Simulation summary

AM05 run on CN2Ru3 (space group Amm2) finished: DOS within ~0.2 eV of EF = 0.657 states/eV per atom
PET-OMat-S (machine-learned potential) run on LiMoNbO6 (space group R3) finished: C44 = 13.76 GPa, ν (Hill average) = 0.305, isotropic aggregate VP = 4.704 km/s, polycrystalline transverse sound velocity = 2.491 km/s, elastic-constant Debye temperature TD = 358.9 K
MACE-MPA-0 (machine-learned potential) run on O6Pb2RuSn (space group P4/mmm) finished: V/N = 13.4 A^3/atom
DFT (PBEsol) run on PtPdSi2 (space group Pmn21), on the lattice of PtNiSi2 finished: DOS within ~0.2 eV of EF = 0.202 states/eV per atom
r2SCAN meta-GGA run on GeHfSe8Ti2 (space group Pmm2) (remark: doubtful: it includes the strain energy of another functional's geometry) finished: E_form = -0.94 eV per atom
rev-vdW-DF2 run on AlO3Sb (space group P4mm) finished: average electron effective mass = 0.33 m0
HSE06@PBE run on Al4SSeTe2, 2D sheet (remark: doubtful) finished: EA = 3.44 eV
DFT (PBEsol) run on ZrMoPd6 (space group Pmm2) (remark: doubtful: it includes the strain energy of another functional's geometry) finished: E_form = -0.43 eV per atom
DFT (PBEsol) run on H4K4NiPt (space group P4/mmm), -2% uniaxial strain parallel to [110] (remark: doubtful: the gap is so narrow that the bands may be crossed or inverted) finished: theoretical band gap Eg = 0.05 eV
DFT (PBEsol) run on ordered InP0.75As0.25 (space group Pm) finished: V/N = 26.1 A^3/atom
DFT (PBE) run on C2TiV (space group R-3m) finished: DOS within ~0.2 eV of EF = 0.425 states/eV per atom, average band velocity magnitude at EF = 4.022 10⁵ m/s
DFT-LDA run on t-HfO2 finished: theoretical minimum direct band gap = 4.628 eV; vs experiment: HfO2 (phase not stated): smallest direct gap = 5.9 eV
HSE06@PBE run on H6InMg2Tl (space group P4/mmm), +3.6% equibiaxial strain in (100), other strain components zero finished: theoretical minimum direct band gap = 2.573 eV
rev-vdW-DF2 run on Cd2Zn3SeTe4 (space group R3m), at 1 GPa finished: V/N = 30.2 A^3/atom
DFT (PBEsol) run on PdPtSi4Ti2 (space group Pm) finished: DOS within ~0.2 eV of EF = 0.438 states/eV per atom
PBEsol+SOC run on GeSe, sheet, -1.5% biaxial strain in its plane finished: theoretical band gap Eg = 0.57 eV